First-principles data

crystal; space group; theory; ΔE_hull [meV/atom]; cohesive energy [eV atom⁻¹]; crystallographic density Dx [g/cc]; E_form (SOC) [eV atom⁻¹]
YCs₄I₇; C2/m, monoclinic; r2SCAN+rVV10; 66; 3.18; 4.06; -1.697